| Crystal | Space group | System | Functional | Remark | Result |
|---|---|---|---|---|---|
| P + P system (two neutral atoms in free space) | - | lowest state found, referenced to the free atoms | scalar-relativistic MP2 | not checked against measurements | two-body interaction energy at 1.5 Å separation 0.514 eV; two-body interaction energy at 1.6 Å separation -2.331 eV; two-body interaction energy at 1.8 Å separation -4.641 eV |
| amorphous InGaZnO4 | - | O atom (bonded to 1 In, 1 Ga and 1 Zn; 2.82 Å from the defect) at interstitial H (charge -1; as a hydroxyl; nearest metals Zn at 2.4 Å, Ga at 2.5 Å, Ga at 2.5 Å, In at 2.7 Å and Zn at 3.2 Å) | LAK on r2SCAN geometries | such values missed their lab check; a learned potential made the glass; metals trap two of the electrons, and in HSE06 such forms are almost never as stable as charge +1; includes a lasting rearrangement of the glass | NQCC C_Q for ¹⁷O 4.87 MHz |
| aqueous half-reaction [Pt(OH)2(H2O)4]²⁺ + 2 e⁻ ⇌ [Pt(OH)2(H2O)2] + 2 H2O | - | - | PBE0-D3(BJ)/SMD//B3LYP-D4 with no outer waters and a literature proton hydration energy | the same calculation in ωB97M-V/SMD missed its lab check; the method's mean absolute error on like measurements is 0.38 V | E°_red (vs. SHE) 1.13 V |
| Pca2_1 ZrO2:(Al,Y) with 3.12% Al and 3.12% Y on the cation sublattice and 1.56% charge-compensating V_O on the O sublattice | - | unstressed, a single quasi-random Zr30AlYO63 supercell, uniform P reversal in which polar and spacer layers trade places | r2SCAN meta-GGA | the same calculation in r2SCAN+rVV10 missed its lab check; real films switch at far lower fields | intrinsic coercive field from the maximum slope of the switching path, forward 6.6 MV/cm; ideal coercive field from the steepest point of the switching energy profile, backward 4.3 MV/cm |
| amorphous SiO2 surface with 1.4 free OH/nm² | - | etch step (*O)3SiF + HF(g) + HF(g) → (*O)2SiF2 + *OH + HF(g) (HF breaking the Si-O back bond, with a second HF as the proton's relay), attack on the 1.65 Å bond of the Si with pre-reaction bonds to F (1.58 Å) and O (1.63, 1.63, 1.65 Å), in a cell of 1.45 nm² | HSE06-D3(BJ)//r2SCAN+rVV10 | r2SCAN+rVV10 missed its lab check on barriers; a lower adsorbed state, with the proton already passed, may exist; a lower path may exist; one patch of a glass that a learned potential made; one site of one small amorphous model; other bonds change too; the surface is metastable, as it has a lower form | activation barrier relative to the adsorbed reactants 1.11 eV; overall energy barrier (largest increase from any state to a subsequent one, including desorption) 1.11 eV |
| niobium | #229 | unsupported (111) film with a thickness of 1.15 nm, made, 12-layer slab | RPBE on rescaled r2SCAN geometries | this method missed its lab check on elements' work functions | workfunction ϕ 3.69 eV |
| abstraction reaction SnCl4 + SiH3 → SnCl3 + SiH3Cl in the gas phase | - | - | r2SCAN-D4//ωB97X-D3(BJ) | the same calculation in ωB97M-V missed its lab check on activation energies | 298 K activation enthalpy for the doublet channel measured from the separated-reactant asymptote -4.6 kJ/mol |
| gas-phase reaction BCl3 + NH3 → BCl2(NH2) + HCl | - | - | ωB97M-V//PBE0-D3(BJ) | not checked against measurements; the barrier from the reactants' complex may be much higher | enthalpy of activation at 298 K (one step, relative to separated reactants) 17.9 kJ/mol; one-step Gibbs free energy barrier at 298 K and 1 bar relative to the separated reactants 60 kJ/mol; one-step Gibbs free energy barrier at 500 K and 1 bar relative to the separated reactants 89 kJ/mol; one-step Gibbs free energy barrier at 700 K and 1 bar relative to the separated reactants 117 kJ/mol |
| Si dangling bond back-bonded to two N and one O near the Si2N2O/Si(001) interface | - | 3.4 Å from interface 2 on the amorphous Si2N2O side | HISS | one site in one model; one charge is only metastable; the same calculation in HSE06 missed its lab check | E_t − E_v (+1/0), Si 1.99 eV; E_t − E_v (+1/-1), Si 1.93 eV; E_t − E_v (0/-1), Si 1.86 eV |
| AlI2* + CoCl2* → AlClI2* + CoCl* on CoAl(110) (Al/Co termination) | - | - | optB88-vdW//rev-vdW-DF2 | this method puts whole depositions too far uphill; a bond is so stretched that an adsorbate may be little more than its pieces; an adsorbate has partly split; the program warned about an electronic state | reaction energy for separately adsorbed reactants and products -0.71 eV |
| amorphous In-Ga oxide (In:Ga = 1:1) | - | O atom (neighbours Ga at 1.80 Å (which has 4 O), In at 2.14 Å (6 O), In at 2.22 Å (6 O)), defect-free, quenched sample 4, 1 eV broadening, energy scale calibrated to ZnO's measured peak | r2SCAN with half a core hole | not checked against measurements; a learned potential made the glass | O K-edge absorption cross section at the 1st of 4 peaks 0.96 Mb; O K-edge XAS intensity at the top of peak 2 of 4 (as a cross section) 0.96 Mb; O K-edge absorption cross section at the 3rd of 4 peaks 0.84 Mb; O K-edge absorption cross section at the 4th of 4 peaks 0.50 Mb |
| the reaction HCHO* → HCO* + H* on Ir(111) | - | - | harmonic transition-state theory on rev-vdW-DF2 | this method missed its lab check on barriers; the saddle is mainly another motion than the bond's breaking | log10(k_1/s⁻¹), forward step, T = 200 °C 11.6; log10(k_1/s⁻¹), forward step, T = 300 °C 11.8; log10(k_1/s⁻¹), forward step, T = 400 °C 12.0; log₁₀(k_−1/s⁻¹), reverse step, per site with θ = 1 for each reacting adsorbate, T = 300 °C 4.8; log10 of the reactive sticking coefficient at 300 °C 0.0 |